Computed values

crystal, case, theory, remark, quadrupole coupling C_Q of ¹¹⁵In [MHz]
amorphous phase of InGaZnO₄ (270 K/ps quench), "In atom (bonded to 6 O at 2.09 to 2.35 Å), defect-free, quenched sample 1", r2SCAN with semicore states, "such values missed their lab check, which had only other elements; a learned potential made the glass", 142